First-principles data

compound	space group	case	method	remark	specific surface energy [J/m²]	measured
Ruddlesden-Popper Sr<sub>2</sub>MnO<sub>4</sub>	-	(001) face, 6.3 Å film	DFT (PBE)	not the ground state	0.54	-
Ru2CoNi	Pmmm	(110) surface, 8.4 Å film	DFT (PBE)	doubtful: it includes the strain energy of another functional's geometry	2.27	-
YAlO<sub>3</sub> (yttrium orthoaluminate)	R-3c, no. 167	(11-20) face, 10.5 Å film	DFT (PBE)	doubtful: it includes the strain energy of another functional's geometry	1.19	-
ZrSiC2	P63mc	(11-20) surface, 5.0 Å film	SevenNet-l3i5 (machine-learned potential)	-	1.12	-
NbP	I41md	(110) surface, 7.1 Å film	DFT (r2SCAN)	doubtful: it includes the strain energy of another functional's geometry	2.27	-
MgZn<sub>2</sub>Te<sub>3</sub>	P3m1, no. 156	(11-20) face, 8.7 Å film	DFT (r2SCAN)	-	0.32	-
ordered CdS<sub>0.25</sub>Se<sub>0.75</sub>	Cm, no. 8	(010) face, 10.6 Å film	r²SCAN+D3(BJ)-ATM	doubtful: it includes the strain energy of another functional's geometry	0.44	-
rhombohedral lithium niobate	R3c, no. 161	(11-20) face, 7.8 Å film	PET-OMAD-S+D3(BJ) (machine-learned potential)	-	1.62	-
Fe3MnPtNi	P4mm	(110) surface, 5.4 Å film	DFT-LDA	doubtful: it includes the strain energy of another functional's geometry	3.56	-
ordered Ga<sub>0.75</sub>Al<sub>0.25</sub>N	Cm, no. 8	(010) face, 6.3 Å film	DFT (PBEsol)	-	1.98	-
Ni<sub>2</sub>CuSn	Ama2, no. 40	(100) face, 6.4 Å film	MACE-MPA-0 (machine-learned potential)	-	1.18	-
geikielite (MgTiO3)	R-3	(11-20) surface, 7.6 Å film	LDA+U	doubtful: it includes the strain energy of another functional's geometry	1.82	-
ordered Zr<sub>0.5</sub>Ti<sub>0.5</sub>O<sub>2</sub>	C2/m, no. 12	(001) face, 19.4 Å film	DFT (PBEsol)	-	1.21	-
PbZnS2	R3m	(11-20) surface, 5.8 Å film	DFT (PBEsol)	-	0.36	-
Li<sub>3</sub>AgCl<sub>3</sub>Br	I4mm, no. 107	(100) face, 7.8 Å film	DFT (PBE)	-	0.12	-
β-tin Si	I41/amd	(001) surface, 9.8 Å film	DFT (PBEsol)	-	1.17	Si (Fd-3m): surface energy = 1.23 J/m² ({111} implied)